Simulation summary

DFT-r2SCAN predicts that Ge substituting for Zr in amorphous Zr41Si11N48 (mean over sites) (remark: not checked against measurements; a learned potential made the glass; other atoms move most in some hops; some hops differ from the host atom's; sites were chosen for an easy hop of the host's atom) has an activation energy of the vacancy hop relative to that of Zr itself (difference in barriers minus vacancy binding) of -1.27 eV.